Simulation summary

When the reaction Zn(C2H5)2F* + MoO2F* → MoO2(C2H5)F* + Zn(C2H5)F* on Mo(110) is calculated with r2SCAN+rVV10//rev-vdW-DF2 (remark: this method puts whole depositions too far uphill; a bond is so stretched that an adsorbate may be little more than its pieces), the reaction energy with each species adsorbed separately is -0.12 eV. We ran optB88-vdW//rev-vdW-DF2 on cleavage of H from the cyclic adsorbate cyclo[C(CH(CH₃)₂)CH₂CH₂C(CH₃)CHCH]*, leaving cyclo[C(CH(CH₃)₂)CHCH₂C(CH₃)CHCH]* and H*, on Ru(101̄5) (remark: not checked against measurements) and found that its reaction energy with each species adsorbed separately is -0.44 eV.